Simulation summary

Formula & Symmetry & Functional & Result \\
\hline
Fm-3m MgS(100) on Fd-3m MgSc2S4(110) & - & r2SCAN+rVV10 with HSE06 band edges & valence band discontinuity ΔEv (positive if higher in the film) 0.0236 eV; conduction band discontinuity ΔEc (positive if higher in the film) 1.25 eV \\
nickel titanium telluride (NiTi2Te4) & C2/m, monoclinic & DFT-r2SCAN & mass density 6.76 g/cm^3; decomposition energy ΔEd (compound minus competing phases) 92 meV per atom; cohesive energy per atom 3.95 eV/atom; electronic DOS g(EF) 0.47 per eV per atom \\